Simulation summary

PBE+rVV10L gives SrTiO3 (P4mm) a computed bandgap energy of 1.81 eV. Measurements on SrTiO3 (Pm-3m) find a band gap of 3.2 eV (298 K).
PBEsol gives VGaY2O7 (#8) (-0.75% uniaxial strain along [010]) a cell length a of 6.892 Å, a b-axis lattice constant of 9.172 Å, a c of 5.066 Å, a crystal density of 4.351 g cm⁻³, a ⟨dNN⟩ of 1.843 Å and a minimum distance from V to its nearest neighbors of 1.676 Å.